First-principles data

SiHCl2 adsorbed on Si-terminated tetragonal MoSi2(112) precovered with 3.6 (Cp) per nm², A = 1.65 nm² by rev-vdW-DF2 (remark: this method missed its lab check on clean surfaces; the layer rearranges into a higher form than its reference, and a lower one may exist; an adsorbed state may be short-lived; the search may have missed a lower arrangement of the layer; the clean surface's cell may differ in width) → E_ads − E_ads(clean surface), positive if weaker 1.07 eV